Calculated properties

Bi3AsSe6 [R3m, No. 160] | SevenNet-0+D3(BJ) (machine-learned potential) (remark: without LO-TO splitting) | highest-frequency Γ mode without LO–TO splitting 184 cm^-1